Computed values

SevenNet-l3i5+D3(BJ) (machine-learned potential) gives YTaIBr7 [P1] a compression modulus of 12 GPa.